Simulation summary

r2SCAN run on cubic CaHfF6 finished: energy of formation = -4.16 eV/atom
r2SCAN run on InN finished: calculated band gap = 0.07 eV; vs measured: band gap 0.7 eV (approximate)
r2SCAN run on Mg2ZnAl3 (P63/mmc) finished: phonon-limited resistivity at 300 K = 10.8 μΩ cm
Meep, on r²SCAN run on ScTaRu2 (Fm-3m) finished: wire-grid extinction ratio at 365 nm = 46.9 dB, wire-grid transmittance at 365 nm = 61 %
r2SCAN run on Ba3Sn5 (Cmcm), (111) surface finished: work function = 2.39 eV
r2SCAN run on rhombohedral MgNiF6 (R-3) finished: calculated band gap = 2.13 eV
r2SCAN run on Cu2BeGeTe4 (I-42m) finished: shear modulus = 29 GPa, Young's modulus = 74 GPa
r2SCAN run on tetragonal AgZn2AlSe4 (001) (I-42m) finished: surface energy = 0.46 J/m2
HSE06 run on pirquitasite (Ag2ZnSnS4) (I-4) finished: least vertical distance from the electrons' band to the next, near its edge, in HSE06, up to 5 eV = 1.96 eV
r2SCAN run on Si finished: lattice thermal conductivity in its best direction at 300 K by the Boltzmann equation in r2SCAN = 159.73 W/(m K)
r²SCAN with independent particles and r²SCANh's gap, where absorption reaches 1 per μm run on pyrochlore Lu2Pt2O7, gap: own, wavelength: 295, thickness: 500 (remark: by direct transitions alone, 0.56 eV above the indirect gap) finished: photon energy at which absorption reaches 1 per μm = 3.52 eV
r²SCAN, from the optical spectrum run on orthorhombic HfTiIr (Imma) finished: plasma energy of the free electrons = 3.59 eV
r2SCAN run on Hf2GaSi (Amm2) finished: energy of formation = -0.75 eV/atom
strained cells' stresses (r²SCAN) run on chalcopyrite MgGeP2, temperature: 300, bands: hse06, carriers: holes, doping: 19 finished: longitudinal modulus, as AMSET was given it = 118 GPa
HSE06 run on monoclinic Cu2ZnSnTe3Se (Cm), temperature: 300 finished: lattice thermal conductivity in its best direction at 300 K by the Boltzmann equation in HSE06 = 6.78 W/(m K), mean lattice thermal conductivity with one isotope of each element at 300 K by the Boltzmann equation in HSE06 = 6.49 W/(m K), share of the heat-carrying phonons' scattering that is by four-phonon collisions at 300 K by the Boltzmann equation in HSE06 = 13.6 %, free path beyond which half of the heat is carried at 300 K by the Boltzmann equation in HSE06 = 121.9 nm, lattice thermal conductivity along a at 300 K by the Boltzmann equation in HSE06 = 6.73 W/(m K), lattice thermal conductivity along b at 300 K by the Boltzmann equation in HSE06 = 6.78 W/(m K)
Boltzmann equation in r²SCAN, with Si's mass set to 79 run on tetragonal Y2SiSe (I4_1/amd), temperature: 300, grain: 20, mass of: Si, mass: 79.0 (remark: without scattering by electrons; metallic, and in good metals electrons carry most of the heat; the lattice part leaves out scattering by electrons, so may be too high) finished: lattice thermal conductivity along b at 300 K by the Boltzmann equation in r2SCAN, with one element's mass changed = 26.95 W/(m K), lattice thermal conductivity along c at 300 K by the Boltzmann equation in r2SCAN, with one element's mass changed = 17.04 W/(m K), mean lattice thermal conductivity in grains of 20 nm at 300 K by the Boltzmann equation in r2SCAN, with one element's mass changed = 6.99 W/(m K)